First-principles data

C₆H₁₈N₂O₆P₂ in P2₁/c, No. 14; r2SCAN+rVV10 shifted to the HSE06 gap; static refractive index n(0) 1.59; high-frequency dielectric constant ε∞ 2.52; 589 nm refractive index 1.60; birefringence Δn at long wavelengths 0.019; optical birefringence at 589 nm 0.019; Abbe no. 75
Ir₃Si in I4/mcm, No. 140; r²SCAN; E_f -0.4 eV/atom; vs observed: formation enthalpy -36.7 kcal/mol (298 K)
Li₂MgUS₄ in P2/m, No. 10; r²SCAN; calculated lowest direct bandgap 0.58 eV
Pb₂CuPuS₅ in Cmc2₁, No. 36; r²SCAN; maximum ρλ over the transport axes 722 ×10⁻¹⁶ Ω m²
Ca₂SnTe₄ in Pnma, No. 62; r2SCAN+rVV10; E_f -1.1 eV/atom
TlAgMg2F6 in Fm-3m; r²SCAN; DOS effective mass md* of the conduction band 0.85 mₑ; CB effective density of states at 300 K 2e+19 per cm³; gap to the next-higher conduction band 4.88 eV; hole effective mass mh* 1.5 mₑ; hole density-of-states effective mass 8.6 mₑ; effective density of states in the valence band at 300 K 6.3e+20 per cm³
Cs₂MnI₂Cl₂ in C2/m, No. 12; HSE; calculated lowest direct bandgap 4.75 eV; calculated Eg (with SOC) 4.42 eV
LaNi₃PtB in P6/mmm, No. 191; r²SCAN; modulus of elasticity in shear 67.9 GPa; Young's modulus 179 GPa; ν 0.32; mass density 10.4 g cm⁻³; bulk modulus (K) 167 GPa; universal anisotropy index (5G_V/GR + KV/KR − 6) 0.17
CaPt₂Ge₂ in C2/m, No. 12; r²SCAN; Ca 3d projected DOS at the Fermi level (states/eV per Ca atom) 0.21; Pt 5d projected DOS at the Fermi level (states/eV per Pt atom) 0.21; Ge 4s projected DOS at the Fermi level (states/eV per Ge atom) 0.048; Ge 4p projected DOS at the Fermi level (states/eV per Ge atom) 0.29
NaZnInF₄ in P2₁/m, No. 11; r²SCAN; F 2p orbital occupancy per atom 5.7; occupied F 2p band centre relative to the VBM -3.48 eV
CaMg₅Cl₁₂ in C2/m, No. 12; r2SCAN+rVV10; hole density-of-states effective mass 2.8 mₑ; effective density of states in the valence band at 300 K 1.2e+20 per cm³; splitting of the top two valence bands 0.23 eV
BaSr₂FeO₅ in Immm, No. 71; r2SCAN+U; E_f -2.6 eV/atom
C₂₆H₁₆F₈P₂ in P1̄, No. 2; r2SCAN+rVV10 shifted to the HSE06 gap; static refractive index n(0) 1.79; high-frequency dielectric constant ε∞ 3.21; 589 nm refractive index 1.84; birefringence Δn at long wavelengths 0.232; optical birefringence at 589 nm 0.267; Abbe no. 21
NiPt₂S₄ in Fd3̄m, No. 227; r²SCAN; band gap Eg neglecting spin-orbit coupling (r2SCAN) 0.19 eV
SrP₈N₁₄ in Cmcm, No. 63; r²SCAN; average Bader volume of Sr 17.7 Å3; average Bader volume of P 3.4 Å3; average Bader volume of N 15.9 Å3
Sr₆MgAg₅ in Immm, No. 71; r²SCAN; ħω_p (intraband, unscreened) 4.55 eV; smallest principal Drude plasma energy ħω_p 4.26 eV; lowest plasmon energy 7.01 eV; plasmonic quality factor −ε1/ε2 at 633 nm 0.11; αs (opaque sample) 38 %; luminous transmittance T_lum for a 10 nm thin film 44 %